* ZrTiSi4 (space group Amm2), Al_Si center (site 4 of 4), 1 of 20 replaced: GGA-PBEsol density of states within about 0.4 eV of the Fermi level 0.266 states/eV per atom
* Si2CGe (space group Pmc21), neutral Vac_Si center (site 2 of 2), 32-atom host supercell: PBE+D3(BJ) density of states within about 0.4 eV of the Fermi level 0.132 states/eV per atom
* TaS2 (space group R-3m): DFT-LDA density of states within about 0.4 eV of the Fermi level 0.440 states/eV per atom
* PuNi3-type ThFe3, Hf_Th center (16-fold site), Hf doping level: 11.1%: r²SCAN density of states within about 0.4 eV of the Fermi level 0.846 states/eV per atom, spin polarisation near the Fermi level -38.39 %, net spin moment of the cell 58.44 μB, largest spin moment on one atom 2.757 μB